Computed values

| Compound | Symmetry | Functional | Reflectivity at 450 nm [%] | Reflectivity at 550 nm [%] | Reflectivity at 633 nm [%] | Reflectivity at 650 nm [%] |
|---|---|---|---|---|---|---|
| Sc5AsTe5 | C2/m | r2SCAN+rVV10 | 36 | 35 | 32 | 32 |
| Sr2Mg3Zn | R-3m | r²SCAN | 55 | 75 | 80 | 80 |
| Ca2Pd3PtGa4 | P-4m2 | r²SCAN | 58 | 72 | 75 | 75 |
| Zr3CoGa5 | P-62m | r²SCAN | 48 | 53 | 57 | 57 |
| TbRhIn5 | P4/mmm | r²SCAN | 60 | 58 | 58 | 59 |
| NaLiSn2S4 | Fmm2 | r²SCAN | 21 | 28 | 33 | 34 |
| TaW4Cr | P4/mmm | r²SCAN | 55 | 56 | 56 | 57 |
| BaRu4B4 | P42/n | r²SCAN | 51 | 50 | 52 | 52 |